r²SCAN+rVV10 gives antipolar o-HfO₂ (Pbca) with Sn substituted at 6.25% of the cation sites (polar-phase (001) in-plane lattice, ε∥ = 0%, this phase in its lowest-energy epitaxial orientation, single quasirandom Hf₃₀Sn₂O₆₄ supercell) an average Bader charge of Sn of 2.61 e, an average Bader charge of Hf of 2.73 e and an average Bader charge of O of -1.36 e.